DFT results

Ni3RhAl4 (space group Im-3m) by DFT-r2SCAN → density of states within about 0.2 eV of the Fermi level 0.526 states/eV per atom
Ru3NiSi4 (space group Pm), -1.2% equibiaxial strain in (100) by DFT (LDA) → density of states within about 0.2 eV of the Fermi level 0.404 states/eV per atom
δ2-molybdenum mononitride, -0.75% equibiaxial strain in (11-20) by DFT (LDA) → density of states within about 0.2 eV of the Fermi level 0.464 states/eV per atom, mean Fermi velocity 6.958 10⁵ m/s
La3Si2 (space group P4/mbm), -0.8% equibiaxial strain in (001) by DFT (LDA) → density of states within about 0.2 eV of the Fermi level 1.114 states/eV per atom, energy relative to the unstrained cell 1.297 meV/atom, mean in-plane stress, positive in tension -1.020 GPa